First-principles data

Mg5Rh4Ga2 (No. 2) by optB86b-vdW → calculated band gap 0.00 eV
H6NC2OCl (No. 11) by HSEsol → calculated width of the largest electronic gap close to EF 5.819 eV, calculated energy gap between occupied and unoccupied states 5.819 eV